{"formula": "Bi5AsSb2Se4Te8", "sg": "Pm", "xc": "r2SCAN+D3(BJ)", "remark": "doubtful: the cells may differ in a second way, such as a distortion that only some of them made, so their differences needn't come from the stated change", "E_mix (ref. Bi3SbSe2Te4 and As3SbSe2Te4, both R3m) [meV atom⁻¹]": 9.735}